{"compound": "K2NiF4-type C2S", "system": "Ir_Ca defect, 1/10 substitution", "method": "HSE06 hybrid DFT", "remark": "doubtful: it includes the strain energy of another functional's geometry", "substitution energy [eV]": 8.4}
{"compound": "calcium manganese fluoride CaMnF6", "space_group": "Fm-3m", "system": "Ga_Mn defect, 1/4 substitution", "method": "WC", "remark": "doubtful: it includes the strain energy of another functional's geometry", "substitution energy [eV]": 2.2}
{"compound": "cubic strontium ferrate(IV)", "system": "Ru_Sr defect, 1/8 substitution", "method": "r2SCAN meta-GGA", "remark": "doubtful", "substitution energy [eV]": 7.0}
{"compound": "hcp Ag", "space_group": "P63/mmc", "system": "Zr substituting for Ag, 1 in 36", "method": "MS0", "remark": "doubtful: it includes the strain energy of another functional's geometry", "substitution energy [eV]": 0.0}
{"compound": "titanium tungsten aluminum carbide Ti3WAl2C2", "space_group": "P3m1", "system": "Zr_Ti defect (site 2 of 3), 1/12 substitution", "method": "HSE06 hybrid DFT", "substitution energy [eV]": 0.5}
{"compound": "MgRh4Zn2Ge", "space_group": "P4/mmm", "system": "Au substituting for Zn (site 2 of 2), 1 in 8", "method": "SevenNet-0 (machine-learned potential)", "substitution energy [eV]": 1.1}
{"compound": "Pb6 S5 Se1", "space_group": "Pmmm", "system": "Sb_S defect (site 3 of 3), 1/10 substitution", "method": "DFT-LDA", "remark": "doubtful: it includes the strain energy of another functional's geometry", "substitution energy [eV]": 2.0}
{"compound": "Pt2AuTe3", "space_group": "P-3m1", "system": "Se substituting for Te, 1 in 18", "method": "r2SCAN meta-GGA", "substitution energy [eV]": -0.1}
{"compound": "cubic zinc dioxide", "system": "Ga_Zn defect, 1/16 substitution", "method": "GGA-PBEsol", "substitution energy [eV]": 0.8}
{"compound": "Ba5 Bi1 Ge2", "space_group": "Fmmm", "system": "Si_Ge defect, 1/8 substitution", "method": "PET-OMat-S (machine-learned potential)", "substitution energy [eV]": 0.5}
{"compound": "Pb6 S2 Se3 Te1", "space_group": "Pm", "system": "Ge_Pb defect (site 5 of 6), 1/12 substitution", "method": "BLYP", "remark": "doubtful: it includes the strain energy of another functional's geometry", "substitution energy [eV]": 0.8}
{"compound": "tin germanide SnGe11", "space_group": "R3", "system": "Si_Sn defect, 1/4 substitution", "method": "BEEF-vdW", "remark": "doubtful: it includes the strain energy of another functional's geometry", "substitution energy [eV]": -0.1}
{"compound": "PtAu2Sn3 intermetallic", "space_group": "R-3c", "system": "In_Sn defect, 1/12 substitution", "method": "SOGGA", "remark": "doubtful: it includes the strain energy of another functional's geometry", "substitution energy [eV]": 0.1}
{"compound": "D03-ordered triiron aluminide", "system": "Ir_Fe defect (next to 8 Fe), 1/24 substitution", "method": "GGA-PBEsol", "substitution energy [eV]": 0.3}
{"compound": "yttrium tetraboride (YB4)", "space_group": "P4/mbm", "system": "Cl_B defect (site 2 of 3), 1/32 substitution", "method": "r2SCAN meta-GGA", "substitution energy [eV]": 5.7}
{"compound": "TiPdGe", "space_group": "P-62m", "system": "Cd substituting for Ge (next to 6 Pd and 3 Ti), 1 in 9", "method": "HSE06 hybrid DFT", "substitution energy [eV]": 2.1}
{"compound": "iridium nickel germanide IrNi3Ge2", "space_group": "Pmc2_1", "system": "Si_Ge defect (next to 4 Ir and 5 Ni), 1/8 substitution", "method": "GGA-PBEsol", "substitution energy [eV]": -1.0}
{"compound": "Hg5 Se1 Te5 Zn1", "space_group": "P1", "system": "As_Te defect (site 4 of 5), 1/15 substitution", "method": "GGA-PBEsol", "substitution energy [eV]": 0.8}
{"compound": "In3GaSb4", "space_group": "Cm", "system": "Sn substituting for Sb (site 6 of 8), 1 in 24", "method": "PET-MAD-S 1.6 (machine-learned potential)", "substitution energy [eV]": 0.8}
{"compound": "magnesium zirconium oxide Mg6ZrO8", "space_group": "Fm-3m", "system": "S_O defect (5-fold site), 1/32 substitution", "method": "r2SCAN meta-GGA", "substitution energy [eV]": 3.8}
{"compound": "La2Au3Zn4Ga intermetallic", "space_group": "P-4m2", "system": "In_Zn defect (site 1 of 3), 1/16 substitution", "method": "vdW-DF2", "remark": "doubtful: it includes the strain energy of another functional's geometry", "substitution energy [eV]": 0.2}
{"compound": "lanthanum zinc carbide LaZnC", "space_group": "C2/m", "system": "Mg_Zn defect, 1/8 substitution", "method": "vdW-DF-C09", "remark": "doubtful: it includes the strain energy of another functional's geometry", "substitution energy [eV]": 0.8}
{"compound": "molybdenum gallium carbide Mo2Ga2C", "space_group": "P6_3/mmc", "system": "Re_Mo defect, 1/16 substitution", "method": "HSE06 hybrid DFT", "remark": "doubtful", "substitution energy [eV]": 0.6}
{"compound": "V2CuAl intermetallic", "space_group": "P4/mmm", "system": "Ag_Cu defect, 1/8 substitution", "method": "SevenNet-l3i5 (machine-learned potential)", "substitution energy [eV]": 0.7}
{"compound": "TaNi6In intermetallic", "space_group": "P4/mmm", "system": "Ag_Ni defect (next to 2 In, 8 Ni and 2 Ta), 1/24 substitution", "method": "HSE06 hybrid DFT", "substitution energy [eV]": 1.4}
{"compound": "CuHg2GaTe4", "space_group": "I-42m", "system": "Pb substituting for Cu, 1 in 4", "method": "GGA-PBEsol", "remark": "doubtful", "substitution energy [eV]": 1.0}
{"compound": "ordered Hf0.2Zr0.8Zn", "space_group": "P4/mmm", "system": "Ti_Hf defect, 1/4 substitution", "method": "r2SCAN meta-GGA", "substitution energy [eV]": 0.1}
{"compound": "hexagonal BaFeO3", "system": "Rh_Fe defect (site 1 of 2), 1/6 substitution", "method": "r2SCAN meta-GGA", "substitution energy [eV]": 2.3}
{"compound": "stannite CZGS", "space_group": "I-42m", "system": "Pt_Ge defect, 1/4 substitution", "method": "r2SCAN meta-GGA", "substitution energy [eV]": 1.8}
{"compound": "tetragonal PbTiO3", "space_group": "P4mm", "system": "C substituting for O (1-fold site), 1 in 18", "method": "r2SCAN meta-GGA", "substitution energy [eV]": 8.0}
{"compound": "Ba2ZnBi2 intermetallic", "space_group": "C2/c", "system": "Hg_Zn defect, 1/6 substitution", "method": "GGA-PBEsol", "substitution energy [eV]": 0.1}
{"compound": "Pt3Al", "space_group": "I4/mcm", "system": "Mo substituting for Al, 1 in 8", "method": "MACE-MPA-0 (machine-learned potential)", "remark": "doubtful", "substitution energy [eV]": 1.6}